Computed values

Crystal, Symmetry, Case, Method, Density of states within about 0.4 eV of the Fermi level [states/eV per atom]
TiIr2Ga, P4/mmm, "substitutional Al on the Ga site, site fraction 1/8", r2SCAN, 0.446